Computed values

Task: estimate the WC result for VTi3O8 (C2/m).
Answer: maximum local spin moment 0.816 μB